Within DFT-PBEsol, diffusion of B interstitials along the Σ5 (210) symmetric tilt boundary with [001] tilt axis in CsCl-type RuAl (remark: not checked against measurements) is found to have a segregation energy relative to the same defect in bulk RuAl (negative = favourable) of -1.34 eV.